Computed values

Compound, Symmetry, Theory, Result
Au2B2SeS3, No. 5, r2SCAN shifted to the HSE06 gap, refractive index at 589 nm for light polarized at 57° to a 3.06; refractive index for 589 nm light polarised parallel to the b-axis 3.24; refractive index n for 589 nm light polarised at 24° to the c axis 3.44
BaZnFeF7, No. 14, r2SCAN+U shifted to the HSE06 gap, refractive index at 589 nm for light polarized at 33° to a 1.56; refractive index for 589 nm light polarised parallel to the b-axis 1.57; refractive index n for 589 nm light polarised at 36° to the c axis 1.58
Zn3BeSe4, No. 121, r2SCAN shifted to the HSE06 gap, refractive index at 589 nm (E ⊥ c) 2.57; refractive index for 589 nm light polarised parallel to the c-axis 2.56
Tl(HF)2(AsF6), No. 12, r2SCAN shifted to the HSE06 gap, "refractive index for 589 nm light polarised parallel to the b-axis 1.47; n_a(589 nm) 1.47; RI (λ = 589 nm, ⊥ ab plane) 1.51"
Na2MgPuTe4, No. 10, r2SCAN+rVV10 shifted to the HSE06 gap, refractive index at 589 nm for light polarized at 25° to a 2.22; refractive index n for 589 nm light polarised at 44° to the c axis 2.77; refractive index for 589 nm light polarised parallel to the b-axis 3.11
La2Fe2O3S2, No. 139, r2SCAN shifted to the HSE06 gap, refractive index at 589 nm (E ⊥ c) 2.43; refractive index for 589 nm light polarised parallel to the c-axis 2.23
K2UOSe3, No. 71, r2SCAN+rVV10 shifted to the HSE06 gap, n_a(589 nm) 2.81; refractive index for 589 nm light polarised parallel to the b-axis 2.19; refractive index for 589 nm light polarised parallel to the c-axis 3.70
NaLi3SiO4, I41/a, r2SCAN shifted to the HSE06 gap, refractive index at 589 nm (E ⊥ c) 1.58; refractive index for 589 nm light polarised parallel to the c-axis 1.57
KP5, No. 26, r2SCAN+rVV10 shifted to the HSE06 gap, n_a(589 nm) 3.17; refractive index for 589 nm light polarised parallel to the b-axis 2.75; refractive index for 589 nm light polarised parallel to the c-axis 3.50
CH3O3PPb, No. 148, r2SCAN+rVV10 shifted to the HSE06 gap, refractive index at 589 nm (E ⊥ c) 1.72; refractive index for 589 nm light polarised parallel to the c-axis 1.75
Eu6Mg7H26, No. 12, r2SCAN shifted to the HSE06 gap, refractive index n for 589 nm light polarised at 10° to the c axis 2.48; refractive index for 589 nm light polarised parallel to the b-axis 2.52; refractive index at 589 nm for light polarized at 28° to a 2.54
Na7BiO6, C2/m, r2SCAN shifted to the HSE06 gap, refractive index at 589 nm for light polarized at 14° to a 1.84; refractive index for 589 nm light polarised parallel to the b-axis 1.85; refractive index n for 589 nm light polarised at 45° to the c axis 1.86
K2CuTaS4, No. 70, r2SCAN+rVV10 shifted to the HSE06 gap, n_a(589 nm) 2.40; refractive index for 589 nm light polarised parallel to the b-axis 2.22; refractive index for 589 nm light polarised parallel to the c-axis 2.16
Ba7Cr(BO3)6, P-1, r2SCAN+U shifted to the HSE06 gap, refractive index at 589 nm for light polarized at 51° to a 1.81; refractive index n for 589 nm light polarised at 30° to the c axis 1.81; refractive index at 589 nm for light polarized at 15° to b 2.43
C12H12AgK5N2O22S4, P-1, r2SCAN+rVV10 shifted to the HSE06 gap, refractive index at 589 nm for light polarized at 19° to a 1.59; refractive index at 589 nm for light polarized at 30° to b 1.91; refractive index n for 589 nm light polarised at 5° to the c axis 2.07
BaCaCrF7, P2/c, r2SCAN+U shifted to the HSE06 gap, index of refraction at 589 nm approximately perpendicular to the bc-plane 1.53; refractive index for 589 nm light polarised parallel to the b-axis 1.53; refractive index n for 589 nm light polarised at 10° to the c axis 1.55